Relaxed structures from a DFT study of N on O's site in Al2O3 (C2/m)

They can include metastable forms and reference structures, such as a clean host or a free molecule. Learned potentials proposed many of the starting structures, and made any amorphous part.

A periodic cell (Al76NO113, charge +2, net moment 1 μB), relaxed in HSE06:
190
Lattice="1.3533 11.64 -5.4554 -10.4556 5.82 -5.4297 3.1978 7.275 10.8979" pbc="T T T"
Al -8.417 14.551 -9.274
Al -8.442 17.467 -9.272
O -8.044 11.643 -7.564
O -8.025 14.554 -7.563
O -8.018 17.472 -7.569
Al -5.222 16.012 -7.051
Al -5.22 13.112 -7.047
O -4.28 14.561 -6.762
O -4.283 11.663 -6.743
Al -8.386 10.199 -6.441
Al -8.346 13.102 -6.423
Al -2.441 14.558 -6.442
Al -8.335 16.014 -6.428
O -6.58 10.205 -5.799
O -0.597 11.649 -5.825
O -6.516 13.096 -5.802
O -6.509 16.008 -5.801
O -6.506 18.922 -5.811
O -8.556 8.736 -5.062
O -2.515 10.221 -5.062
O -8.513 11.647 -5.051
O -2.593 13.101 -5.078
O -8.496 14.553 -5.065
O -2.601 16.014 -5.085
O -4.669 8.731 -4.699
Al -6.674 5.814 -4.451
Al -6.793 8.733 -4.509
Al -0.769 13.098 -4.455
Al -0.721 10.196 -4.443
Al -6.677 11.651 -4.446
Al -6.669 14.556 -4.443
Al -6.662 17.465 -4.445
Al -6.66 20.371 -4.446
O 1.099 10.184 -4.129
O -4.818 11.652 -4.149
O 1.064 13.093 -4.131
O -4.827 14.562 -4.121
O -4.82 17.465 -4.12
Al -3.824 7.213 -3.896
Al -3.826 10.251 -3.893
Al -3.888 13.115 -3.835
Al -3.884 16.013 -3.826
O -6.967 4.37 -3.307
O -6.876 7.319 -3.332
O -1.044 8.729 -3.322
O -6.876 10.146 -3.329
O -1.061 11.644 -3.31
O -6.967 13.094 -3.301
O -1.078 14.555 -3.312
O -6.97 16.008 -3.3
O -6.97 18.917 -3.304
O -6.971 21.82 -3.304
O -3.541 7.315 -2.187
O -3.539 10.152 -2.185
O -3.492 4.376 -2.136
O -3.488 13.092 -2.126
O -3.475 16 -2.115
O -3.47 18.907 -2.124
Al -0.685 2.91 -1.612
Al -0.671 5.828 -1.609
Al -6.566 7.285 -1.599
Al -0.654 8.737 -1.613
Al -6.564 10.189 -1.597
Al -0.656 11.646 -1.606
Al -6.571 13.1 -1.591
Al -0.673 14.551 -1.601
Al -6.565 16.004 -1.591
Al -0.674 17.457 -1.609
Al -6.549 18.908 -1.6
Al -6.539 21.818 -1.604
O 0.248 4.367 -1.318
O -5.639 5.826 -1.317
O 0.272 7.278 -1.317
O -5.629 8.735 -1.325
O 0.282 10.191 -1.321
O -5.633 11.646 -1.314
O 0.274 13.102 -1.317
O -5.628 14.55 -1.301
O 0.265 16.005 -1.315
O -5.617 17.452 -1.304
O -5.611 20.36 -1.309
Al -3.806 5.83 -1
Al -3.799 8.735 -0.994
Al -3.797 11.639 -0.996
Al 2.115 13.102 -0.998
Al -3.789 14.546 -0.972
Al -3.78 17.455 -0.972
Al -3.775 20.366 -0.986
O -1.971 2.92 -0.362
O -1.981 5.842 -0.383
O -1.969 8.735 -0.388
O -7.862 10.185 -0.357
O -1.969 11.629 -0.381
O -7.867 13.093 -0.35
O -1.957 14.546 -0.34
O -1.952 17.453 -0.34
O -3.953 7.282 0.35
O -3.948 10.189 0.35
O 1.964 11.642 0.361
O -3.937 13.102 0.388
O 1.959 14.55 0.366
O -3.936 16 0.398
O -3.927 18.898 0.391
O -3.935 21.821 0.372
Al -2.136 4.37 0.998
Al -2.124 7.28 0.985
Al -2.114 10.189 0.983
Al -8.019 11.634 1.009
Al -2.108 13.1 1.013
Al -2.108 16.001 1.018
Al -2.101 18.905 1.014
O -0.302 4.381 1.322
O -0.288 7.284 1.315
O -6.169 8.73 1.328
O -0.275 10.184 1.311
O -6.176 11.635 1.328
O -0.269 13.088 1.322
O -6.182 14.545 1.333
O -6.173 17.456 1.332
O -0.265 18.912 1.325
O -6.151 20.368 1.332
O -0.274 16 1.353
Al 0.611 2.919 1.62
Al 0.642 5.829 1.612
Al -5.232 7.277 1.621
Al 0.661 8.731 1.603
Al -5.233 10.184 1.615
Al 0.668 11.635 1.602
Al -5.245 13.089 1.618
Al 0.665 14.544 1.613
Al -5.246 15.998 1.627
Al 0.667 17.455 1.615
Al -5.231 18.908 1.623
O -2.439 5.829 2.135
O -2.432 8.734 2.125
O -2.421 11.638 2.132
O -2.418 20.367 2.142
O -2.375 14.572 2.193
O -2.373 17.433 2.193
O 1.068 2.916 3.311
O 1.07 5.816 3.313
O 1.068 8.724 3.311
O -4.827 10.182 3.324
O 1.07 11.633 3.311
O -4.844 13.091 3.326
O 1.011 14.568 3.336
O -4.862 16.006 3.339
O 1.011 17.437 3.338
O 1.067 20.375 3.314
Al -2.023 8.721 3.837
Al -2.019 11.62 3.841
Al -2.052 14.504 3.91
Al -2.054 17.503 3.911
O -1.084 7.269 4.128
O -1.079 10.171 4.13
O -6.977 11.641 4.144
O -7.005 14.551 4.141
O -1.082 13.068 4.15
Al 0.756 4.365 4.459
Al 0.758 7.269 4.456
Al 0.764 10.177 4.454
Al -5.142 11.635 4.465
Al 0.775 13.082 4.452
Al -5.186 14.536 4.452
Al 0.834 16.003 4.506
Al 0.769 18.925 4.455
N -1.156 16.004 4.675
O -3.307 8.724 5.093
O 2.593 10.179 5.078
O -3.314 11.64 5.088
O 2.612 13.08 5.067
O -3.381 14.535 5.096
O 2.628 16.001 5.077
O 0.603 5.814 5.819
O 0.605 8.727 5.811
O 0.612 11.635 5.814
O -5.308 13.096 5.84
O 0.686 14.51 5.834
Al 2.433 8.723 6.439
Al -3.465 10.181 6.449
Al 2.443 11.635 6.435
Al 2.483 14.539 6.45
O -1.619 13.088 6.743
O -1.626 10.177 6.769
Al -0.684 8.726 7.059
Al -0.687 11.625 7.052
O 2.118 7.267 7.578
O 2.124 10.182 7.575
O 2.145 13.09 7.58
Al 2.532 7.269 9.282

A periodic cell (Al76NO113, charge -1), relaxed in HSE06:
190
Lattice="1.3533 11.64 -5.4554 -10.4556 5.82 -5.4297 3.1978 7.275 10.8979" pbc="T T T"
Al -8.442 14.551 -9.275
Al -8.443 17.463 -9.272
O -8.05 11.649 -7.567
O -8.043 14.555 -7.566
O -8.043 17.463 -7.562
Al -5.218 13.096 -7.061
Al -5.218 16.008 -7.062
O -4.271 11.664 -6.778
O -4.282 14.556 -6.771
Al -8.335 10.187 -6.43
Al -8.346 13.098 -6.428
Al -2.437 14.551 -6.443
Al -8.346 16.008 -6.427
O -6.533 10.217 -5.799
O -0.59 11.665 -5.808
O -6.514 13.107 -5.812
O -6.51 16.008 -5.811
O -6.51 18.913 -5.811
O -8.498 8.732 -5.069
O -8.508 11.659 -5.064
O -2.587 13.111 -5.077
O -8.499 14.558 -5.064
O -2.589 16.008 -5.082
O -2.558 10.236 -5.05
Al -6.671 5.826 -4.455
Al -6.653 8.729 -4.462
Al -0.764 10.19 -4.451
Al -6.668 11.632 -4.453
Al -0.752 13.099 -4.456
Al -6.662 14.546 -4.448
Al -6.66 17.457 -4.447
Al -6.664 20.368 -4.444
O 1.08 10.187 -4.127
O -4.827 11.64 -4.124
O 1.091 13.106 -4.127
O -4.819 14.548 -4.124
O -4.816 17.455 -4.127
O -4.842 8.729 -4.045
Al -3.886 7.277 -3.855
Al -3.886 10.181 -3.856
Al -3.885 13.09 -3.839
Al -3.882 16.001 -3.835
O -6.977 4.367 -3.312
O -6.992 7.273 -3.307
O -1.063 8.731 -3.311
O -6.991 10.186 -3.308
O -1.047 11.654 -3.308
O -6.972 13.095 -3.311
O -1.062 14.556 -3.317
O -6.966 16.001 -3.309
O -6.956 18.906 -3.314
O -6.962 21.824 -3.315
O -3.484 4.367 -2.127
O -3.482 7.271 -2.133
O -3.482 10.19 -2.134
O -3.483 13.094 -2.131
O -3.481 16.004 -2.129
O -3.488 18.914 -2.13
Al -0.656 5.819 -1.604
Al -6.572 7.277 -1.608
Al -0.667 8.734 -1.609
Al -6.574 10.183 -1.608
Al -0.661 11.646 -1.604
Al -6.568 13.093 -1.605
Al -0.666 14.554 -1.607
Al -6.567 16.002 -1.601
Al -0.669 17.462 -1.608
Al -6.577 18.911 -1.601
Al -6.597 21.822 -1.599
O 0.275 4.363 -1.314
O -5.636 5.822 -1.315
O 0.267 7.281 -1.314
O -5.64 8.73 -1.304
O 0.268 10.188 -1.314
O -5.637 11.637 -1.319
O 0.272 13.101 -1.314
O -5.631 14.547 -1.317
O 0.271 16.009 -1.329
O -5.632 17.457 -1.317
O -5.647 20.37 -1.317
Al -3.79 5.823 -0.996
Al -3.794 8.731 -1.006
Al -3.792 11.638 -0.997
Al 2.112 13.1 -0.995
Al -3.785 14.549 -0.987
Al -3.788 17.458 -0.987
Al -3.804 20.368 -0.99
O -1.952 2.921 -0.363
O -1.955 5.822 -0.362
O -1.962 8.731 -0.364
O -7.864 10.186 -0.355
O -1.958 11.638 -0.364
O -7.86 13.095 -0.356
O -1.96 14.545 -0.367
O -1.962 17.466 -0.368
O -3.946 7.273 0.371
O -3.948 10.181 0.369
O 1.958 11.64 0.368
O -3.951 13.084 0.362
O 1.959 14.549 0.367
O -3.943 16.004 0.37
O -3.955 18.924 0.364
O -3.955 21.823 0.372
Al -2.108 4.367 1
Al -2.116 7.276 0.998
Al -2.117 10.185 0.997
Al -8.015 11.641 1.011
Al -2.118 13.096 1.004
Al -2.114 16.005 1.044
Al -2.118 18.916 1.002
O -0.266 4.37 1.328
O -0.274 7.281 1.328
O -6.173 8.727 1.331
O -0.272 10.189 1.326
O -6.171 11.638 1.326
O -0.271 13.096 1.329
O -6.162 14.55 1.329
O -0.259 16.006 1.303
O -6.162 17.454 1.335
O -0.271 18.915 1.325
O -6.174 20.37 1.336
Al 0.677 2.917 1.614
Al 0.665 5.827 1.616
Al -5.24 7.272 1.618
Al 0.665 8.735 1.615
Al -5.24 10.182 1.619
Al 0.666 11.644 1.62
Al -5.234 13.092 1.62
Al 0.667 14.552 1.631
Al -5.225 16.002 1.626
Al 0.667 17.46 1.63
Al -5.238 18.915 1.622
O -2.42 5.823 2.137
O -2.425 8.73 2.135
O -2.431 11.631 2.132
O -2.455 14.523 2.127
O -2.454 17.489 2.126
O -2.429 20.381 2.13
O 1.066 2.915 3.324
O 1.064 5.825 3.323
O 1.066 8.73 3.322
O -4.846 10.18 3.328
O 1.079 11.63 3.323
O -4.854 13.083 3.329
O 1.162 14.515 3.309
O -4.841 16.003 3.334
O 1.162 17.496 3.308
O 1.08 20.381 3.319
Al -2.024 8.731 3.843
Al -2.023 11.641 3.84
Al -1.992 14.576 3.852
Al -1.991 17.436 3.852
O -1.086 7.278 4.132
O -1.086 10.182 4.13
O -7.003 11.632 4.142
O -1.075 13.073 4.122
O -6.986 14.547 4.145
N -1.045 16.005 4.164
Al 0.735 16.005 4.423
Al 0.756 4.368 4.462
Al 0.757 7.276 4.462
Al 0.758 10.186 4.461
Al -5.159 11.635 4.467
Al 0.762 13.101 4.459
Al -5.141 14.544 4.467
Al 0.763 18.911 4.456
O -3.317 8.731 5.088
O 2.599 10.175 5.079
O -3.32 11.63 5.087
O 2.607 13.069 5.09
O -3.337 14.518 5.099
O 2.585 16.004 5.091
O 0.605 5.824 5.821
O 0.607 8.728 5.822
O 0.611 11.624 5.824
O -5.315 13.079 5.83
O 0.64 14.499 5.85
Al 2.449 8.732 6.44
Al -3.469 10.188 6.448
Al 2.448 11.64 6.443
Al 2.435 14.547 6.448
O -1.624 10.184 6.777
O -1.63 13.093 6.776
Al -0.687 8.729 7.071
Al -0.689 11.642 7.062
O 2.15 7.281 7.571
O 2.144 10.183 7.58
O 2.153 13.084 7.59
Al 2.527 7.274 9.284
Al 2.54 10.184 9.288

A periodic cell (Al76NO113, net moment 1 μB), relaxed in HSE06:
190
Lattice="1.3533 11.64 -5.4554 -10.4556 5.82 -5.4297 3.1978 7.275 10.8979" pbc="T T T"
Al -8.437 14.547 -9.272
Al -8.44 17.457 -9.271
O -8.041 11.637 -7.564
O -8.04 14.548 -7.565
O -8.04 17.459 -7.564
Al -5.212 13.096 -7.055
Al -5.216 15.998 -7.051
O -4.224 11.673 -6.801
O -4.272 14.55 -6.771
Al -8.36 10.158 -6.439
Al -8.345 13.092 -6.418
Al -2.431 14.553 -6.445
Al -8.345 16.002 -6.428
N -6.503 10.317 -5.896
O -0.603 11.634 -5.817
O -6.506 13.12 -5.812
O -6.509 16.009 -5.806
O -6.513 18.912 -5.797
O -2.595 10.179 -5.081
O -8.516 11.668 -5.061
O -2.582 13.102 -5.081
O -8.499 14.558 -5.065
O -2.589 16.007 -5.081
O -8.503 8.712 -5.045
Al -0.762 10.182 -4.452
Al -0.76 13.096 -4.453
Al -6.668 5.797 -4.44
Al -6.715 8.671 -4.361
Al -6.654 11.638 -4.443
Al -6.66 14.549 -4.446
Al -6.666 17.458 -4.439
Al -6.666 20.368 -4.438
O -4.856 8.734 -4.134
O 1.082 10.182 -4.132
O -4.807 11.658 -4.101
O 1.078 13.091 -4.128
O -4.815 14.554 -4.121
O -4.821 17.463 -4.12
Al -3.898 7.28 -3.841
Al -3.899 10.189 -3.843
Al -3.871 13.105 -3.828
Al -3.883 16.009 -3.834
O -6.973 4.352 -3.303
O -6.988 7.234 -3.274
O -1.066 8.727 -3.319
O -6.979 10.167 -3.298
O -1.07 11.639 -3.318
O -6.968 13.095 -3.308
O -1.066 14.552 -3.318
O -6.97 16.004 -3.307
O -6.974 18.914 -3.303
O -6.972 21.824 -3.306
O -3.477 4.369 -2.127
O -3.494 7.279 -2.134
O -3.493 10.18 -2.133
O -3.475 13.101 -2.119
O -3.483 16.005 -2.127
O -3.484 18.917 -2.127
Al -0.664 5.818 -1.612
Al -6.567 7.261 -1.571
Al -0.665 8.729 -1.612
Al -6.569 10.183 -1.59
Al -0.668 11.64 -1.611
Al -6.568 13.096 -1.602
Al -0.666 14.552 -1.611
Al -6.568 16.005 -1.601
Al -0.66 17.462 -1.623
Al -6.572 18.913 -1.597
Al -6.571 21.821 -1.599
O 0.262 4.358 -1.32
O -5.63 5.81 -1.304
O 0.268 7.275 -1.325
O -5.638 8.724 -1.312
O 0.267 10.185 -1.322
O -5.635 11.639 -1.311
O 0.266 13.096 -1.322
O -5.633 14.55 -1.313
O 0.271 16.006 -1.328
O -5.634 17.46 -1.313
O -5.636 20.368 -1.311
Al -3.788 5.821 -0.991
Al -3.792 8.731 -0.992
Al -3.791 11.64 -0.993
Al 2.108 13.092 -0.996
Al -3.792 14.553 -0.988
Al -3.79 17.46 -0.993
Al -3.794 20.367 -0.989
O -1.954 2.915 -0.361
O -1.959 5.825 -0.368
O -1.961 8.731 -0.368
O -1.961 11.639 -0.364
O -7.862 13.094 -0.355
O -1.957 14.553 -0.361
O -1.955 17.461 -0.385
O -7.863 10.183 -0.349
O -3.948 7.277 0.371
O -3.948 10.185 0.371
O 1.956 11.641 0.366
O -3.945 13.096 0.377
O 1.959 14.548 0.364
O -3.945 16.006 0.372
O -3.942 18.915 0.37
O -3.946 21.822 0.376
Al -2.114 4.367 0.997
Al -2.115 7.28 0.996
Al -2.115 10.188 0.997
Al -8.015 11.638 1.01
Al -2.115 13.099 1.004
Al -2.105 16.004 0.984
Al -2.099 18.919 0.979
O -0.274 4.37 1.325
O -0.278 7.283 1.326
O -6.175 8.73 1.334
O -0.274 10.187 1.323
O -6.173 11.637 1.335
O -0.272 13.097 1.325
O -6.177 14.54 1.324
O -0.26 16.005 1.317
O -6.171 17.46 1.332
O -0.255 18.92 1.312
O -6.171 20.365 1.335
Al 0.646 2.911 1.62
Al 0.659 5.828 1.611
Al -5.237 7.276 1.623
Al 0.665 8.734 1.609
Al -5.237 10.183 1.623
Al 0.662 11.642 1.611
Al -5.238 13.091 1.624
Al 0.668 14.549 1.614
Al -5.245 15.997 1.614
Al 0.675 17.461 1.604
Al -5.231 18.912 1.62
O -2.423 5.823 2.129
O -2.427 8.734 2.133
O -2.424 11.642 2.137
O -2.422 14.558 2.138
O -2.387 17.464 2.094
O -2.418 20.364 2.133
O 1.065 2.907 3.321
O 1.067 5.82 3.317
O 1.068 8.733 3.316
O -4.837 10.182 3.331
O 1.062 11.643 3.319
O -4.838 13.087 3.333
O 1.077 14.547 3.319
O -4.878 15.974 3.323
O 1.078 17.459 3.313
O 1.105 20.383 3.313
Al -2.017 8.733 3.838
Al -2.019 11.645 3.843
Al -2.029 14.565 3.849
Al -1.935 17.482 3.78
O -1.081 7.278 4.125
O -1.085 10.189 4.13
O -6.989 11.635 4.144
O -1.092 13.106 4.135
O -1.062 16.002 4.121
O -6.998 14.541 4.151
Al 0.783 18.926 4.448
Al 0.759 4.366 4.455
Al 0.762 7.276 4.45
Al 0.76 10.187 4.453
Al -5.148 11.633 4.469
Al 0.755 13.097 4.456
Al -5.155 14.538 4.467
Al 0.771 16.004 4.454
O -3.308 8.73 5.088
O 2.594 10.188 5.075
O -3.312 11.639 5.094
O 2.591 13.095 5.081
O -3.321 14.563 5.108
O 2.594 16.002 5.08
O 0.61 5.819 5.813
O 0.61 8.732 5.813
O 0.604 11.642 5.817
O -5.301 13.088 5.834
O 0.602 14.551 5.821
Al 2.44 8.727 6.436
Al 2.441 11.64 6.44
Al 2.44 14.546 6.446
Al -3.464 10.176 6.457
O -1.62 10.184 6.779
O -1.63 13.094 6.779
Al -0.676 8.734 7.067
Al -0.687 11.641 7.066
O 2.131 7.271 7.575
O 2.137 10.183 7.573
O 2.133 13.092 7.579
Al 2.528 7.268 9.283
Al 2.527 10.177 9.282
